DFT-PBEsol run on In5CP4 in I4/m finished: V/N = 18.9 Å^3/atom
r2SCAN+SOC run on Pd2PtBa4 in No. 122 finished: DOS near E_F (about ±0.4 eV) = 0.549 states/eV per atom
DFT (r2SCAN) run on InSc2Y3N6 in No. 5, Ca_Y center (site 1 of 3), 1/9 substitution finished: lattice constant a = 5.839 angstrom, unit cell dimension b = 10.03 angstrom, unit-cell parameter c = 5.796 angstrom, avg. dopant–NN distance (6 neighbors) = 2.436 angstrom, lattice volume change on a per-atom basis = -0.001 %
PET-OMat-S (machine-learned potential) run on WNb3Ta4 in No. 123, V_Ta⁰ center (14-fold site), 32-atom supercell, elemental reference states finished: ΔE_f = 3.69 eV
PET-MAD-S 1.6 (machine-learned potential) run on Ga3Cs2 in No. 139 (remark: without LO-TO splitting) finished: highest phonon wavenumber at q = 0 (without LO–TO splitting) = 253 cm-1
DFT-PBEsol run on GaIn5PSb5 in No. 8, V_Sb⁰ center (site 2 of 5), 36-atom supercell, elemental reference states (remark: doubtful) finished: ΔE_f = 1.86 eV
PET-OMAD-S (machine-learned potential) run on Zn3Zr2 in No. 43 finished: V/N = 17.1 Å^3/atom
DFT-PBEsol run on Ru2TaTi3 in No. 123, Ta_Ru⁰ center, periodic cell with 24 atoms finished: DOS near E_F (about ±0.4 eV) = 0.833 states/eV per atom
DFT (r2SCAN) run on Ru9Sc18Mg26Ca in No. 123 finished: lattice constant a = 9.674 angstrom, unit-cell parameter c = 12.32 angstrom
MACE-MPA-0+D3(BJ) (machine-learned potential) run on ZnNaSO4F in No. 15, V_S⁰ center, 32-atom supercell, elemental reference states finished: ΔE_f = 14.32 eV
r2SCAN+rVV10+SOC run on ZrHf4S9Te in No. 156 finished: DOS near E_F (about ±0.4 eV) = 0.186 states/eV per atom
hybrid DFT (HSE06) run on Ga4P3Sb(100) slab in No. 121, 11.2-Å-thick slab (remark: doubtful: it includes the strain energy of another functional's geometry) finished: specific surface energy = 1.29 J/m2
HISS run on In4Ni3(110) slab in No. 12, 7.8-Å-thick slab finished: E_vac − E_F = 4.17 eV
DD-PBE0 run on Sn4ZrHf2Au4 in No. 121, Zr_Sn⁰ center (site 1 of 2), periodic cell with 33 atoms finished: computed widest DOS gap near the Fermi level E_F = 0.396 eV, computed energy gap between occupied and unoccupied states = 0.396 eV
DFT-PBEsol run on Rb2AsOF5 in I4mm (remark: without LO-TO splitting) finished: highest phonon wavenumber at q = 0 (without LO–TO splitting) = 846 cm-1
PET-MAD-S 1.6 (machine-learned potential) run on WTi2Hf3 in No. 65 finished: ΔH_f = 0.11 eV per atom
DFT (LDA) run on Ga4InAs4Sb in No. 8, V_As⁰ center (site 4 of 4), periodic cell with 30 atoms finished: computed energy gap between occupied and unoccupied states = 0.000 eV
PBEsol+DMFT run on dittmarite-type KH2NiPO5(100) slab, 5.5-Å-thick slab finished: computed energy band gap = 5.20 eV
DFT (r2SCAN) run on Al4Cu2Co in No. 8 finished: DOS near E_F (about ±0.2 eV) = 0.330 states/eV per atom, VRH shear modulus G = 47.28 GPa, aggregate Young's modulus Y (VRH) = 126.4 GPa, ν_VRH = 0.337, longitudinal sound speed in the polycrystalline material = 6.025 km s⁻¹, S-wave velocity of the polycrystalline material = 2.991 km s⁻¹
r2SCAN+SOC run on Ga2Au2HfLa(11-20) slab in No. 187, 4.4-Å-thick slab (remark: doubtful: it includes the strain energy of another functional's geometry) finished: specific surface energy = 1.40 J/m2
DFT-PBEsol run on Y3PtPd2In3 in P-62m, (10-10) surface, 6.6 Å film (remark: doubtful) finished: DOS near E_F (about ±0.2 eV) = 0.862 states/eV per atom
sX-LDA run on RbH4VO2F4 in No. 15 (remark: doubtful) finished: computed widest DOS gap near the Fermi level E_F = 5.047 eV
hybrid DFT (HSE06) run on K2CsBr3(010) slab in No. 71, 6.9-Å-thick slab finished: specific surface energy = 0.08 J/m2
optB88-vdW run on SiC in No. 38, V_C⁰ center (next to 4 Si), periodic cell with 48 atoms finished: computed widest DOS gap near the Fermi level E_F = 0.511 eV, computed energy gap between occupied and unoccupied states = 0.511 eV; vs lab value: undoped SiC (6H, P63mc): band gap = 3.02 eV (indirect)
hybrid DFT (HSE06) run on La3Ir in Pnma, (100) surface, 11.0 Å film finished: E_vac − E_F = 2.86 eV
DFT-PBEsol run on Pd8Pt3Mg2 in No. 2, Pt_Pd⁰ center (next to 2 Mg, 8 Pd and 2 Pt), periodic cell with 26 atoms finished: DOS near E_F (about ±0.4 eV) = 1.074 states/eV per atom
DFT-PBEsol run on tetragonal WO3 in No. 130 finished: computed widest DOS gap near the Fermi level E_F = 0.947 eV, computed energy gap between occupied and unoccupied states = 0.947 eV; vs lab value: WO3 (P21/c): band gap = 2.6 eV (n-type)
BLYP run on AlIn2NiIr2Ti3 in No. 38 finished: DOS near E_F (about ±0.2 eV) = 0.401 states/eV per atom
DFT-PBEsol run on Fr2Zn2Te3 in C2/m finished: V/N = 37.4 Å^3/atom
r2SCAN+SOC run on Zn5S2SeTe2 in No. 160, V_Zn⁰ center (next to 3 S and 1 Se), 40-atom supercell, elemental reference states (remark: doubtful: it includes the strain energy of another functional's geometry) finished: ΔE_f = 3.20 eV
PBEsol+DMFT run on VO in No. 166 finished: max. long-lived d moment (PM state) = 0.535 Bohr magnetons, largest instantaneous d-electron local moment = 1.789 Bohr magnetons, mass enhancement m*/m = 1.892
hybrid DFT (HSE06) run on InAuCo(11-20) slab in No. 156, 8.9-Å-thick slab finished: DOS near E_F (about ±0.2 eV) = 0.289 states/eV per atom, spin polarisation of the electronic states near the Fermi level = -0.91 %, largest on-site spin moment = 2.010 Bohr magnetons